First-principles data

1. beta-ZnC2O4: r2SCAN elastic constant (C46) -1.1 GPa
2. In2PoSe2 (space group I4_1md): HSE06 theoretical band gap 1.81 eV
3. Sc2Ti3Co2 (space group C2/m): r2SCAN states at the Fermi level 0.86 per eV per atom
4. Ga2Na7P5 (space group P2_1/m): r2SCAN shifted to the HSE06 gap theoretical onset above band gap 0.58 eV, onset of direct absorption at 10 per μm 2.48 eV, direct absorption at 589 nm 1.2 per μm, efficiency of an ideal solar cell 0.5 μm thick by direct absorption 15.2 %